HfCp(NMe2)3 adsorbed on bare In0.5Ga0.5As(110), coverage 0.51 × 10¹⁴ cm⁻², molecular state by r2SCAN+rVV10 (remark: the alloy is an ordered stand-in) -> length of the shortest adsorbate-to-surface Hf-As bond 3.27 Å, length of the shortest adsorbate-to-surface N-Ga bond 2.04 Å, largest change in Hf–N bond distance upon adsorption 0.273 Å, largest change in Hf–C bond distance upon adsorption -0.047 Å, largest change in C–N bond distance upon adsorption 0.029 Å